crystal; space group; case; functional; remark; result
GaN; -; Ta_i defect, spin-polarized, total moment 0 μB at charge state +3 and 1 μB at charge state +2; HISS; "the same atoms are lower as another defect; this method missed its lab check"; "(3+/2+) triple donor level above the valence band 2.52 eV; (3+/2+) triple donor level below the conduction band 1.54 eV"
m-ZrO2; -; Sr_Zr–C_O, lowest-energy structure taken separately for each charge; DD-r²SCAN; "the supercell may bias an open shell's anisotropy; not checked against measurements"; "minimum eigenvalue of the elastic dipole tensor P(q = -1), electron chemical potential at the VBM (positive for a defect that expands the host) 12.1 eV; median eigenvalue of Pij for q = -1 and EF = Ev (positive = lattice expansion) 23.5 eV; maximum principal elastic dipole, charge -1, EF − E_VBM = 0 (positive for expansion) 31.7 eV"
am-SiO2 with a surface OH concentration of 4.1 per nm²; -; "Si atom (in C2H7O3Si; bonded to 3 O, and to O of the surface) of the adsorbed product of the step O-Si(OMe)3* + H2O → O-Si(OH)(OMe)2* + MeOH (earlier: Si(OMe)4 binds at O-H and loses OMe as MeOH), coverage = 0.69/nm2"; HSE06 ΔSCF on r²SCAN+rVV10 geometries; "not checked against measurements; one small patch, and a learned potential made the glass; the surface is metastable, as it has a lower form; the product may have lower forms"; core-level Si 2p3/2 binding-energy shift (relative to Si bonded to 4 O in gaseous Si(OMe)4) 0.45 eV
polar orthorhombic Pca21 phase of Hf0.5Zr0.5O2 with selenium on 1.56% of the anion sites; -; zero stress, one Hf16Zr16O63Se SQS supercell, best unconstrained minimum-energy path found for switching 32 f.u.; r²SCAN+rVV10; -; "volume per cation at the transition state 33.97 Å³; theoretical band-gap energy (at the transition state) 3.4 eV"
W(110)/monoclinic HfO2(010)/W(110) with an excess of 5.6 O atoms nm⁻²; -; "W atom (bonded to 10 W at 2.57 to 3.20 Å and 2 Hf at 3.22 to 3.56 Å; 2.0 Å from the defect's centre; in the electrode's outer plane) at an O vacancy (1.9 Å into the monoclinic HfO2(010) from the electrode's outer plane) in a stack"; r2SCAN; one small model of the interface; tungsten net charge from Bader partitioning of the ground-state density -0.23 e
a single Pt adatom on monolayer MoSe2; -; -; PBEsol; the same calculation in r2SCAN+rVV10 missed its lab check on metal adatoms; adsorption energy relative to the free atom (negative = bound) -3.432 eV
amorphous ternary oxide containing indium and zinc in a mole ratio of 1 to 3; -; "Zn atom (bonded to 4 O; 2.29 Å from the defect) at interstitial H (charge -1; as a hydroxyl; nearest metals Zn at 2.3 Å, Zn at 2.5 Å, Zn at 2.7 Å, In at 2.7 Å and In at 2.7 Å)"; r2SCAN; "not checked against measurements; a learned potential made the glass; it may ionize in a larger cell; metals trap two of the electrons, and in HSE06 such forms are almost never as stable as charge +1; without the cell's charged background, about 0.2 eV higher per unit of positive charge; with the core hole its sign may differ"; "initial-state zinc 1s core-electron binding energy minus its mean value in the film without defects -0.13 eV; initial-state contribution to the Zn 1s binding energy shift, referenced to the same atom with no defect present -0.02 eV"
reaction Ir(EtCp)(cod)* → Ir(cyclo[C(CHCH3)CHCHCHCH])(cod)* + H* on Ir(211); -; cod: 1,5-cyclooctadiene; RPBE//rev-vdW-DF2; "this method puts whole depositions too far uphill; an adsorbate's ring lies on the surface, and has nearly left its metal"; energy of reaction with all species adsorbed separately -1.41 eV
heavily S-doped In2O3 (Ia-3) with 2.08% substitution on the O sublattice (9.5×10²⁰ cm⁻³); -; periodic dopants in the neutral charge state, lattice vectors of the r2SCAN-relaxed undoped host, spin-orbit effects omitted; LAK on r²SCAN geometries; not checked against measurements; theoretical forbidden energy gap of the dopant-free host 1.913 eV
elementary step CO2* → CO* + O* on the CO-precovered (3.0 per nm²) Si-terminated Mo3Si(110) surface; -; lateral cell area: 1.35 nm²; optB88-vdW//rev-vdW-DF2; the same calculation in rev-vdW-DF2 missed its lab check on clean surfaces' barriers; "forward activation barrier from the adsorbed reactant 0.43 eV; reverse activation energy relative to the separately adsorbed products 1.59 eV; TS energy shift, covered minus clean surface, gas-referenced 0.02 eV"
Ge; -; Mn_Ge defect, uncharged, 3 unpaired e⁻; r2SCAN; -; distance of the manganese atom from its nominal lattice position 0.03 Å
pristine (111) facet of Ni; -; ordered monolayer of the carboxylic acid C12H24O3 (R-COOH → RCOO* + ½ H2, R = 11-hydroxyundecyl), 5.5 molecules/nm², 2 per cell; r²SCAN+rVV10 on rev-vdW-DF2 geometries; "not checked against measurements; uncertain by about 0.2 μB"; spin moment of the ferromagnetic slab after coating minus that before 0.0 μB per molecule
a-InGaZnO4 (cooling rate 270 K/ps); -; "O atom (bonded to 1 In, 2 Ga and 1 Zn; 3.60 Å from the defect) at interstitial H (charge +1; as a hydroxyl; nearest metals Ga at 2.4 Å, Zn at 2.5 Å, Ga at 3.2 Å, Ga at 3.3 Å and In at 3.4 Å)"; HSE06 on r²SCAN geometries; "such values missed their lab check; a learned potential made the glass"; nuclear quadrupole coupling constant C_Q of ¹⁷O 4.62 MHz
Si; -; In_Si–Au_Si, charge -1, spin 1/2, about Cs symmetry, nucleus: Au with 3 Si at 2.35 to 2.39 Å and 1 In at 2.74 Å, part of the defect, 2.38 Å from the atom with the most spin; r²SCAN on HSE06 geometries; "transition-metal guests' couplings missed their lab check; the orbital term is left out, and may be large"; "¹⁹⁷Au isotropic hyperfine coupling constant -36.1 MHz; dipolar part T of the ¹⁹⁷Au hyperfine coupling (A∥ = a_iso + 2T) 17.9 MHz"
reaction Ru(cod)(CO)3(g) + 9/16 chd(g) → Ru(s) + 0.9062 cod(g) + 15/16 C6H6(g) + 3/2 CO2(g); -; chd: 1,3-cyclohexadiene, cod: 1,5-cyclooctadiene; rev-vdW-DF2; this method missed its lab check, putting depositions too far uphill; "reaction energy (electronic) -1.20 eV; Gibbs free energy change at 200 °C for gaseous reactants and products each at 1 bar -2.30 eV; Gibbs free energy change at 300 °C for gaseous reactants and products each at 1 bar -2.52 eV; Gibbs free energy change at 400 °C for gaseous reactants and products each at 1 bar -2.73 eV"
reaction Co(acac)2* → Co(CH3C(O)CHC(CH2)O)(acac)* + H* on Si-terminated CoSi2(111) precovered with 4.0 CH3 per nm²; -; 1.49 nm² cell, acac: acetylacetonate; rev-vdW-DF2; the surface itself rearranges; "d(C–H) at the transition state for the bond being cleaved 1.54 Å; imaginary frequency of the transition state (magnitude, rigid slab) 833 1/cm; net Bader charge of the adsorbate at the transition state -1.46 e; zero-point energy contribution to the forward activation barrier -0.15 eV"
BN; F-43m; Si on B's site next to a vacancy of N, charge -1, spin 1/2, about C1 symmetry, nucleus: B with 4 N at 1.54 to 1.57 Å, 2.48 Å from the atom with the most spin; r²SCAN on HSE06 geometries; -; "¹¹B quadrupolar coupling constant CQ -0.14 MHz; Voronoi atomic spin population ρ 0.015 electrons"
amorphous indium gallium zinc oxide with an atomic ratio of In:Ga:Zn = 1:3:6; -; O atom (neighbours Zn at 1.97 Å (which has 4 O), Zn at 1.97 Å (4 O), In at 2.20 Å (6 O), In at 2.37 Å (6 O)), quenched structure 6, no defects, broadening of 1 eV, energy axis shifted so the ZnO peak matches experiment; r²SCAN with half a core hole; "such values missed their lab check; a learned potential made the glass"; "oxygen K-edge XAS onset (0.25 Mb cross-section threshold) 531.79 eV; normalized first moment of the O K-edge XAS spectrum over 528–548 eV 538.25 eV; 1st peak energy in O K-XANES (of 2 peaks) 533.6 eV; absorption peak position E_peak at the O K edge (peak 2 of 2) 537.4 eV"
hydroxylated monoclinic HfO2(001) slab carrying 7.6 bridging OH groups per square nanometer; -; "band of the Hf-Cl stretch of Cl bonded to Hf (one mode per cell) at the reacting site after the step O-H* + O-HfCl3* → (O)2HfCl2* + HCl (earlier: HfCl4 binds at O-H and loses Cl as HCl; one surface proton had also moved), A_cell = 1.1 nm²"; rev-vdW-DF2; "not checked against measurements; the product may have lower forms; less sure, as it couples to atoms that were held"; out-of-plane IR intensity per cell 18 km/mol
amorphous indium gallium zinc oxide with an atomic ratio of In:Ga:Zn = 5:1:3; -; "O atom (bonded to 4 In; to 4 In and 1 Zn without the defect; 3.51 Å from the defect) at an O vacancy holding one H (charge -1; as H on metal; the missing O was bonded to 2 In and 2 Zn; nearest metals In at 1.7 Å, In at 2.0 Å, Zn at 2.3 Å, Zn at 2.9 Å and Ga at 3.6 Å)"; HSE06 on r²SCAN geometries; "such values missed their lab check; a learned potential made the glass; it may ionize in a larger cell; metals trap two of the electrons, and in HSE06 such forms are almost never as stable as charge +1; the sign means little, as η is near 1"; nuclear quadrupole coupling constant C_Q of ¹⁷O 2.54 MHz
In/Y co-substituted wurtzite AlN with cation-site fractions of 4.17% In and 4.17% Y; -; stress-free, single Al44In2Y2N48 special quasirandom structure, collective polarization reversal through the hexagonal-BN-like intermediate; r²SCAN+rVV10; not checked against measurements; "ferroelectric switching barrier 240.3 meV per formula unit; energy difference between the reversed and initial states at fixed dopant positions 2.4 meV per formula unit; Ps along c (ΔP/2) 129.8 μC cm⁻²"
Al3Ir; P63/mmc; free-standing 0.63 nm diameter [0001] nanowire, 16 atoms per repeat, as Al12Ir4; r2SCAN; "this method missed its lab check on elements' work functions; partly reconstructed from the ideal cut; counted from a Fermi level inside its gap"; workfunction ϕ 4.46 eV
B adatom on Pd(100); -; -; transition-state theory on PBEsol; "the same calculation in r2SCAN+rVV10 missed its lab check on barriers; the saddle lies beneath the surface"; "hopping rate per path in the easiest direction at 25 °C 0.00045 s⁻¹; hopping rate per path in the easiest direction at 100 °C 0.93 s⁻¹; hopping rate per path in the easiest direction at 250 °C 5600 s⁻¹; hopping rate per path in the easiest direction at 400 °C 710000 s⁻¹"
single S_Si defect in the first atomic layer of Ti5Si3(0001) (Si/Ti termination); -; -; rev-vdW-DF2; -; "height of the sulfur atom over the uppermost atoms of the pristine surface -0.01 Å; off-centre displacement of the sulfur atom 0.19 Å; distance from the sulfur atom to its nearest titanium neighbor 2.41 Å; AIM atomic charge q_S -1.31 e; largest host-lattice atomic displacement u_max 0.47 Å"
bare Cu(100); -; "O atom (in CO; bonded to C) of reacted Mo(CO)6 (split into C5MoO5 (on Cu) and CO (on Cu)), coverage 0.99 per nm²"; r²SCAN ΔSCF on r²SCAN+rVV10 geometries; "its lab check passed, but had no case like this; other products may be lower"; binding energy of the O 1s photoemission line (zero at the Fermi level, calibrated using one measured line) 530.76 eV
monoclinic Ga2O3; -; Zn_Ga–Mg_Ga, charge -1, spin 1/2, on the Ga site with 4 O at a mean 1.84 Å and the Ga site with 6 O at a mean 2.00 Å, about C1 symmetry, nucleus: Mg with 6 O at 2.01 to 2.14 Å, part of the defect, 2.07 Å from the atom with the most spin; r²SCAN on HSE06 geometries; -; "²⁵Mg NQCC -3.53 MHz; Voronoi atomic spin population ρ -0.004 electrons"
hydroxylated MgO(111), with 13.1 bridging OH per nm², after adsorbing 2.2 HCl per nm²; -; 0.92 nm² cell; r²SCAN+rVV10; -; vacuum level shift relative to the unmodified surface, referenced to the electrostatic potential deep in the slab 2.63 eV
the reaction Cu(P(CH3)3)(Cp)* → Cu(P(CH3)3)* + (Cp)* on Al-terminated θ-CuAl2(001) precovered with 6.6 CH3 per nm²; -; 1.83 nm² cell; harmonic transition-state theory on RPBE//rev-vdW-DF2; "the surface itself rearranges; the saddle has no imaginary mode on a rigid slab; the layer rearranges into a higher form than its reference, and a lower one may exist; may be too fast, as any rise to the separated fragments isn't counted; the reactant is unbound in this method, so this means little"; "log10 k_fwd (s⁻¹) at 200 °C -14.4; log10 k_fwd (s⁻¹) at 300 °C -10.1; log10 k_fwd (s⁻¹) at 400 °C -7.1"
luzonite Ga0.75Al0.25As; -; F_i defect, atomically ordered alloy; HSE06; -; "d_min(F–Al), q = +1 1.76 Å; d_min(F–Al), q = -1 1.82 Å"
pristine tungsten (110) substrate; -; "C atom (bonded to 2 H and C, and to 3 W of the surface; one of 2 alike) of intact adsorbed (2,4-dimethylpentadienyl)(ethylcyclopentadienyl)ruthenium, coverage = 0.88/nm2"; r²SCAN ΔSCF on r²SCAN+rVV10 geometries; "its lab check passed, but had no case like this; partly dissociated, with a bond stretched by over 18%"; binding energy of the C 1s photoemission line (zero at the Fermi level, calibrated using one measured line) 284.47 eV
bare Rh(111); -; ordered monolayer of the sulfonic acid C18H38O3S (R-SO3H → RSO3* + ½ H2, R = octadecyl), 4.02 molecules per nm², 1 per cell; rev-vdW-DF2; -; "number of gauche defects in the tails 0 per cell; average number of molecule–surface bonds 3 per molecule; avg. bond length, adsorbate O to substrate Rh 2.22 Å"
hydroxylated α-Al2O3(0001) surface with 15.3 bridging OH groups per nm²; -; "band of the O-H stretch of hydrogen-bonded OH bonded to two Al (the higher in wavenumber of 2 such; one mode per cell) at the reacting site before the step O-SiMe3* + Al2Me6 → O-Al2Me5* + SiMe4 (earlier: SiMe3(NMe2) binds at O-H and loses NMe2 as HNMe2), A_cell = 1.4 nm²"; r²SCAN+rVV10; such values missed their lab check in r2SCAN+rVV10; "harm. freq. 3861 1/cm; harmonic wavenumber ν̃ of the deuterated analogue (D instead of H) 2810 1/cm"